DFT results

Compound & Symmetry & Method & Result \\
\hline
OsBaF$_{6}$ & R-3m & SevenNet-l3i5+D3(BJ) (machine-learned potential) & elastic constant C44 15.00 GPa; Poisson's ratio (Hill average) 0.339; longitudinal speed of sound in a polycrystal 3.492 km/s; transverse speed of sound in a polycrystal 1.723 km/s; elastic Debye temperature 232.1 K \\
GaZnNi & P4$_{2}$/mmc & MACE-MPA-0 (machine-learned potential) & elastic constant C44 52.07 GPa; Poisson's ratio (Hill average) 0.296 \\
ordered In$_{0.6}$Ga$_{0.4}$As$_{0.4}$Sb$_{0.6}$ & R3m & DFT-PBEsol & elastic constant C44 22.95 GPa; Poisson's ratio (Hill average) 0.286; Vickers hardness (empirical estimate) 3.799 GPa; longitudinal speed of sound in a polycrystal 3.873 km/s; transverse speed of sound in a polycrystal 2.119 km/s; elastic Debye temperature 227.4 K \\
Ni$_{4}$Pd$_{4}$Mn & I4/mmm & MACE-MPA-0 (machine-learned potential) & elastic constant C44 101.5 GPa; highest zone-centre vibration of the computed cell 234.4 cm⁻¹; Poisson's ratio (Hill average) 0.319; longitudinal speed of sound in a polycrystal 5.086 km/s; transverse speed of sound in a polycrystal 2.624 km/s; elastic Debye temperature 369.1 K \\
IrMg$_{3}$Ca$_{2}$ & P6$_{3}$/mmc & PET-OMat-S (machine-learned potential) & elastic constant C44 26.99 GPa; Poisson's ratio (Hill average) 0.306; longitudinal speed of sound in a polycrystal 4.173 km/s; transverse speed of sound in a polycrystal 2.204 km/s; elastic Debye temperature 255.9 K \\
BiSrBa & P4/nmm & PET-OMat-S (machine-learned potential) & elastic constant C44 10.53 GPa; Poisson's ratio (Hill average) 0.255; longitudinal speed of sound in a polycrystal 2.626 km/s; transverse speed of sound in a polycrystal 1.505 km/s; elastic Debye temperature 141.4 K \\
GaCdAsS & R3m & PET-MAD-S 1.6 (machine-learned potential) & elastic constant C44 25.94 GPa; Poisson's ratio (Hill average) 0.293; longitudinal speed of sound in a polycrystal 4.463 km/s; transverse speed of sound in a polycrystal 2.414 km/s; elastic Debye temperature 278.1 K \\
Co6Pd & I4/mmm & MEAM (force field) & elastic constant C44 117.6 GPa; Poisson's ratio (Hill average) 0.298; longitudinal speed of sound in a polycrystal 6.061 km/s; transverse speed of sound in a polycrystal 3.252 km/s; elastic Debye temperature 477.0 K \\